DFT results

We ran HSE06 ΔSCF on r2SCAN+rVV10 geometries on a surface O atom (bonded to 2 Hf, and to Ga of the adsorbate; 1.7 Å below the adsorbate-free surface's top heavy atom) beside intact adsorbed GaCl3 on amorphous HfO<sub>2</sub> surface at a coverage of 6.7 OH per nm² (coverage 0.84 per nm²) (remark: its lab check passed, but had no case like this; one small patch, and a learned potential made the glass; a bond of the surface opens) and found that its core-level O 1s binding energy (from the vacuum level of the adsorbate-free surface, calibrated to one measured line) is 535.21 eV and its core-level O 1s binding-energy shift (relative to the substrate's own line) is 0.86 eV.